Q: What does PBE+D3 give for a 2D sheet of Al2CuS4 (two layers, parallel, S over Cu)?
A: The electronic density of states near the Fermi level (within about 0.2 eV) is 0.303 states/eV per atom and the interlayer binding energy Eb of the two sheets is 0.769 J/m^2.

Task: estimate the DFT-PBEsol result for ScAlB2N4 (P3m1) (3 + 3 superlattice).
Answer: mass density 3.454 g/cm³, average nearest-neighbor distance 1.667 Å, unit-cell edge length a 2.921 Å, unit cell dimension c 29.19 Å, mean Al–neighbor distance (4 nearest neighbors) 1.839 Å and mean Sc–neighbor distance (4 nearest neighbors) 1.998 Å

Task: estimate the DFT-PBE result for HfNbZrCN2 (Pmmn) (2 + 2 superlattice).
Answer: cell volume per atom 11.8 Å3/atom

Task: estimate the DFT (LDA) result for CuSrBaO2Br (R3m) (1 + 1 superlattice) (remark: doubtful).
Answer: electron effective mass m* 0.98 m0

Task: estimate the DFT-PBEsol result for TaSF2 (P4/mmm).
Answer: ΔHf -2.02 eV per atom

Q: What does DFT-PBEsol give for NbZrN2 (C2/m)?
A: The ΔHf is -1.62 eV per atom.

Task: estimate the DFT-PBE result for InTlCu2Se2S2 (P-4) (2 + 2 superlattice).
Answer: mass density 5.733 g/cm³, average nearest-neighbor distance 2.425 Å, unit-cell edge length a 5.766 Å, unit cell dimension c 11.64 Å, mean Se–neighbor distance (4 nearest neighbors) 2.571 Å and mean S–neighbor distance (4 nearest neighbors) 2.458 Å

Q: What does PBE+D3(BJ) give for a 2D sheet of PtTe2?
A: The electron affinity χ is 4.02 eV.

Q: What does WC give for RuMnO3 (R3c)?
A: The cell volume per atom is 10.0 Å3/atom.

Task: estimate the DFT-PBEsol result for HfCeO4 (P4/mmm) (1 + 1 superlattice).
Answer: ΔHf -3.45 eV per atom

Task: estimate the PBE+D3(BJ) result for a 2D sheet of WSSe (two layers, turned 180°, S over W) (remark: doubtful).
Answer: electron affinity χ 3.29 eV

Task: estimate the DFT-PBE result for BiCd4AsCl2 (P3m1) (1 + 1 superlattice).
Answer: ΔHf -0.32 eV per atom